Simulation summary

CdSe₂Zn (R3m), Se-site vacancy, site 3a at 0 0 0.62 by DD-RSH-CAM -> (+2/0) CTL above the VBM 0.94 eV, (+2/0) CTL below the CBM 1.32 eV
CdS (P63mc), S on Cd's site, site 2b at 1/3 2/3 0.25 by DD-RSH-CAM -> (+2/+1) CTL above the VBM 0.45 eV, (+2/+1) CTL below the CBM 2.32 eV, (+1/0) CTL above the VBM 1.28 eV, (+1/0) CTL below the CBM 1.50 eV, (0/-1) CTL above the VBM 2.22 eV, (0/-1) CTL below the CBM 0.56 eV
WMoSe4 (P-6m2), Se vacancy, site 2i at 2/3 1/3 0.37 by hybrid DFT (HSE06) -> (0/-1) CTL above the VBM 0.81 eV, (0/-1) CTL below the CBM 0.61 eV
Dy₄S₄Te₃ (C2/m), Te-site vacancy, site 4i at 0.37 0 0.63 by hybrid DFT (HSE06) (remark: further charges may be stable; 4f levels left out) -> (+2/0) CTL above the VBM 0.32 eV, (+2/0) CTL below the CBM 1.75 eV, (0/-2) CTL above the VBM 1.90 eV, (0/-2) CTL below the CBM 0.17 eV